First-principles data

When YMo2W2Cu3O12 in C2/m is calculated with HSE03 (remark: doubtful: it includes the strain energy of another functional's geometry), the mixing energy relative to YW₄Cu₃O₁₂ and YMo₄Cu₃O₁₂ in the Im3̄ structure is -88.71 meV per atom.